Calculated properties

| compound | system | theory | remark | result |
|---|---|---|---|---|
| clean Cu(111) single-crystal surface | ordered monolayer of the alkyne C12H5F17 (R-C≡CH → RCC* + ½ H2, R = 1H,1H,2H,2H-perfluorodecyl) | r2SCAN+rVV10 on rev-vdW-DF2 geometries | this kind of calculation missed its lab check | surface coverage that minimizes the energy per molecule (out of 2.6, 3.04 and 3.64) 3.04 molecules/nm² |
| pristine m-HfO₂(001) | ordered monolayer of the carboxylic acid C7H6O2 (R-COOH → RCOO* + H*, R = phenyl, H* on a surface anion) | rev-vdW-DF2 | this kind of calculation missed its lab check; at one density or more, includes a rearrangement of the surface | grafting density σ with the lower energy per molecule (tested at 2.53 and 3.79) 2.53 molecules/nm² |
| pristine α-Al₂O₃(0001) | ordered monolayer of the thiol C11H22S (R-SH → RS* + H*, R = undec-10-enyl, H* on a surface anion) | BEEF-vdW on rev-vdW-DF2 geometries | this kind of calculation missed its lab check | surface coverage that minimizes the energy per molecule (out of 2.56, 3.41 and 5.11) 2.56 molecules/nm² |
| clean Ru(0001) single-crystal surface | ordered monolayer of the carboxylic acid C13H10O2 (R-COOH → RCOO* + ½ H2, R = biphenyl-4-yl) | r2SCAN+rVV10 on rev-vdW-DF2 geometries | this kind of calculation missed its lab check | surface coverage that minimizes the energy per molecule (out of 3.17, 3.97 and 4.54) 4.54 molecules/nm² |